Simulation summary

Q: What does LDA give for FePdNi2 (space group P4/mmm, no. 123)?
A: The density of states within about 0.2 eV of the Fermi level is 0.822 states/eV per atom, the spin polarisation near the Fermi level is -62.51 % and the largest spin moment on one atom is 2.876 μB.

Q: What does r²SCAN give for Au2PbSnO4 (space group P-3m1, no. 164)?
A: The density of states within about 0.2 eV of the Fermi level is 0.353 states/eV per atom.

Q: What does GGA-PBEsol give for fluorite-type PtIn2 (in the PtSn2 lattice)?
A: The density of states within about 0.2 eV of the Fermi level is 0.398 states/eV per atom and the mean Fermi velocity is 10.96 10⁵ m/s.

Task: estimate the r2SCAN+rVV10 result for Sn2Ga2Te5 (space group P-3m1) (on the lattice of Ge2Ga2Te5) (remark: doubtful).
Answer: density of states within about 0.2 eV of the Fermi level 0.408 states/eV per atom